DFT results

SiO₂(101) (α-cristobalite, single SiOH: 4.9 nm⁻²), C atom (in C6H16HfN2O; bonded to 3 H and C; one of 2 alike) of the adsorbed product of the step O-Hf(NEtMe)3* + O → O-HfO(NEtMe)2* + NEtMe (earlier: Hf(NEtMe)4 binds at O-H and loses NEtMe as HNEtMe), areal coverage of 0.61 per square nanometer by r2SCAN+rVV10 (remark: the product may have lower forms) → r(C-H) 1.09 Å, d_C-C 1.53 Å, vertical distance above the highest heavy atom of the adsorbate-free surface 2.0 Å
clean (111) facet of bixbyite-structured In₂O₃, C atom (bonded to 3 H and C; one of 2 alike) of intact adsorbed acetylacetone (enol), areal coverage of 0.56 per square nanometer by r2SCAN+rVV10 (remark: at best metastable, as a reacted form is lower) → r(C-H) 1.09 Å, d_C-C 1.51 Å, vertical distance above the highest heavy atom of the adsorbate-free surface 2.3 Å
clean AlN(101̄0) surface, C atom (in C6H16NSi; bonded to 3 H and C; C-C 1.53 Å) of reacted SiH3(NiPr2) (split into C6H16NSi (on Al and N) and H (on Al)), areal coverage of 1.08 per square nanometer by r2SCAN+rVV10 (remark: other products may be lower) → r(C-H) 1.09 Å, vertical distance above the highest heavy atom of the adsorbate-free surface 3.1 Å
Si(100)-p(2×2) (clean, buckled dimers), C atom (bonded to H and 2 C; one of 3 alike) of intact adsorbed phenol, areal coverage of 0.85 per square nanometer by r2SCAN+rVV10 → r(C-H) 1.08 Å, minimum C–C bond length 1.34 Å, largest bonded C–C distance 1.50 Å, vertical distance above the highest heavy atom of the adsorbate-free surface 2.2 Å
bare θ-TaN(0001), ending in Ta, C atom (in C2H3O; bonded to 3 H and C) of reacted acetic acid (split into C2H3O (on Ta), O (on Ta) and H (on Ta)), areal coverage of 1.12 per square nanometer by r2SCAN+rVV10 (remark: the surface is metastable, as it has a lower form; other products may be lower) → r(C-H) 1.09 Å, d_C-C 1.50 Å, vertical distance above the highest heavy atom of the adsorbate-free surface 2.9 Å
uncovered (111) face of rhodium, C atom (bonded to H, 2 C and Co, and to Rh of the surface) of intact adsorbed CoCp2, areal coverage of 1.01 per square nanometer by r2SCAN+rVV10 (remark: partly dissociated, with a bond stretched by over 18%; includes a rearrangement of the slab) → r(C-H) 1.12 Å, d_C-C 1.49 Å, r(C-Co) 2.27 Å, bond length between adsorbate C and surface Rh 2.12 Å, vertical distance above the highest heavy atom of the adsorbate-free surface 2.1 Å
uncovered (111) face of platinum, C atom (bonded to H and 2 C, and to Pt of the surface) of intact adsorbed hexafluoroacetylacetone (enol), areal coverage of 0.94 per square nanometer by r2SCAN+rVV10 → r(C-H) 1.09 Å, minimum C–C bond length 1.43 Å, largest bonded C–C distance 1.49 Å, bond length between adsorbate C and surface Pt 2.16 Å, vertical distance above the highest heavy atom of the adsorbate-free surface 2.2 Å
bare wurtzite ZnO(10-10), C atom (in C4H12NSi; bonded to 3 H and C; one of 2 alike) of the adsorbed product of the step SiH2(NEt2)2 → SiH2(NEt2)* + NEt2*, coverage 0.75 per nm² by r2SCAN+rVV10 (remark: the product may have lower forms) → r(C-H) 1.09 Å, d_C-C 1.52 Å, vertical distance above the highest heavy atom of the adsorbate-free surface 2.6 Å